Simulation summary

Task: estimate the DFT-HSE06 result for a neutral Se vacancy (7-fold site) in Cs$_2$SrSn$_2$Se$_4$ (C2/m, No. 12) (supercell size: 27 atoms).
Answer: largest displacement of a host atom 0.348 Å

Task: estimate the DFT-PBEsol result for a neutral F vacancy in AlSeO$_4$F (P$\bar{1}$, No. 2) (supercell size: 28 atoms) (remark: doubtful: the cell, or its vacuum, may be too small for this result).
Answer: maximum local spin moment 0.264 Bohr magnetons

Task: estimate the DFT-PBEsol result for the (010) face of RbC (Pnma, No. 62) (slab thickness = 7.0 Å).
Answer: calculated lowest direct bandgap 2.222 eV

Q: What does DFT-r2SCAN give for Cu$_4$AuSn (C2, No. 5)?
A: The theoretical density is 11.07 g/cm3, the average nearest-neighbor distance ⟨d$_{NN}$⟩ is 2.629 Å, the lattice parameter along the a axis is 8.069 Å, the unit cell dimension b is 4.744 Å, the unit cell dimension c is 5.255 Å and the lattice parameter β (conventional cell) is 121.8 degrees.

Task: estimate the DFT-HSE06 result for Zr$_2$RuGe$_2$ (P4/mbm, No. 127).
Answer: calculated energy gap 0.0 eV

Task: estimate the DFT-r2SCAN result for Li at the Mg position (next to 2 Ir, 5 La, 4 Mg and 1 Rh) in Mg$_4$La$_2$IrRh (Amm2, No. 38) (1-in-12 replacement).
Answer: density of states within about 0.4 eV of the Fermi energy 0.621 states/eV per atom

Q: What does HSEsol give for the point defect Hg_Cd in Cd1 Cu2 Ge1 S1 Se3 (P1, triclinic) (sublattice concentration 1/5)?
A: The calculated maximum bandgap in the neighbourhood of the Fermi energy is 0.992 eV and the calculated energy separation between the highest filled and lowest empty states is 0.992 eV.

Q: What does HSEsol give for vanadium at the Ga position in Ga$_2$S$_2$Te (I4$_1$md, No. 109) (1-in-12 replacement)?
A: The calculated energy separation between the highest filled and lowest empty states is 1.978 eV, the total magnetization of the cell is 2 Bohr magnetons and the maximum local spin moment is 1.834 Bohr magnetons.

Q: What does DFT-PBEsol give for Ga at the Pt position (next to 3 Pt and 3 Te) in Pt$_2$Te$_3$ (C2/m, No. 12) (1-in-12 replacement)?
A: The ΔE$_{sub}$ is 0.7 eV.

Q: What does DFT-r2SCAN give for the (100) face of PdZn$_3$ (I4/mmm, No. 139) (slab thickness = 5.7 Å)?
A: The vacuum work function is 4.4 eV.

Q: What does vdW-DF3-opt2 give for VPt14Zn (P4/mmm)?
A: The density of states within about 0.4 eV of the Fermi energy is 1.116 states/eV per atom.

Task: estimate the HSE12s result for the (101) face of Nb$_2$Si (I4/mcm, No. 140) (slab thickness = 9.8 Å).
Answer: vacuum work function 3.8 eV

Q: What does DFT-r2SCAN give for ordered Cd$_{0.25}$Zn$_{0.75}$S (R3m, No. 160)?
A: The volume per atom is 21 Å^3/atom.

Task: estimate the r2SCAN+rVV10 result for Ag at the Ir position in IrIn$_6$ (P4/mmm, No. 123) (1-in-4 replacement).
Answer: density of states within about 0.4 eV of the Fermi energy 0.445 states/eV per atom

Q: What does DFT-r2SCAN give for KOsF$_6$ (R$\bar{3}$, No. 148)?
A: The net spin moment is 0.4 Bohr magnetons per atom.

Q: What does SevenNet-l3i5 (machine-learned potential) give for Al substituting for Co in Ir2CoPt (P4mm) (1 in 8)?
A: The ΔE$_{sub}$ is -1.9 eV.

Task: estimate the DFT-PBEsol result for Ruddlesden-Popper Sr$_3$Fe$_2$O$_6$ (I4/mmm, No. 139) (remark: not the ground state).
Answer: density of states within about 0.4 eV of the Fermi energy 0.418 states/eV per atom, spin polarisation of the electronic states near the Fermi level -64.03 % and maximum local spin moment 3.236 Bohr magnetons

Q: What does DFT-r2SCAN give for Mg at the Al position (3-fold site) in BaSr$_4$InAl$_5$ (P$\bar{6}$m2, No. 187) (1-in-20 replacement)?
A: The density of states within about 0.4 eV of the Fermi energy is 0.542 states/eV per atom.

Task: estimate the DFT-r2SCAN result for a neutral Fe vacancy in FeIn$_2$S$_4$ (I$\bar{4}$2m, No. 121) (35-atom cell, chemical potentials of the pure elements).
Answer: defect formation energy 2.0 eV

Q: What does DFT-r2SCAN give for ordered Ta$_{0.5}$Nb$_{0.5}$C (P$\bar{1}$, No. 2)?
A: The lattice parameter along the a axis is 3.163 Å, the unit cell dimension b is 5.476 Å and the unit cell dimension c is 10.48 Å.

Q: What does DFT (LDA) give for the (110) surface of La3Ni4Si2 (C2/m) (14.9 Å film)?
A: The density of states within about 0.2 eV of the Fermi energy is 0.814 states/eV per atom.

Task: estimate the MS0 result for Sc$_2$TiMnSi$_2$ (P$\bar{4}$m2, No. 115) (remark: doubtful).
Answer: calculated energy gap 0.0 eV

Q: What does DFT-r2SCAN give for the (010) surface of AgOF (C2/m) (4.8 Å film)?
A: The calculated lowest direct bandgap is 0.550 eV.

Q: What does DFT-HSE06 give for Cl at the O position (site 4 of 5) in NaNb$_3$O$_8$ (Pmmn, No. 59) (1-in-32 replacement)?
A: The calculated maximum bandgap in the neighbourhood of the Fermi energy is 3.632 eV and the calculated energy separation between the highest filled and lowest empty states is 0.000 eV.